DFT results

Q: What does DFT-LDA give for face-centered cubic Ar (under 2 GPa)?
A: The atomic volume is 25.6 Å³/atom.

Q: What does EAM (force field) give for TaPt7 (I4/mmm)?
A: The atomic volume is 15.4 Å³/atom.

Q: What does r²SCAN give for CdS₂Te₃Zn₄ (#8)?
A: The atomic volume is 25.8 Å³/atom.

Task: estimate the r²SCAN result for Co2Ir2CuRu2 (Pm).
Answer: atomic volume 13.0 Å³/atom